Simulation summary

| crystal | system | theory | remark | free energy of the Si–F bond-forming transition state TS1 relative to the isolated reactants at 25 °C [kJ mol⁻¹] |
|---|---|---|---|---|
| aqueous cleavage of the Si-Si bond of SiH2(OH)-SiH2CH3 (a cluster model of carbon-doped silicon) by F⁻ | 3 additional explicit water molecules, 1 M etchant, associative mechanism | DLPNO-CCSD(T)/CBS//B3LYP-D4 plus ωB97M-V/SMD solvation | this method missed its lab check; no saddle was found, so a constrained structure stands in for it | 51.9 |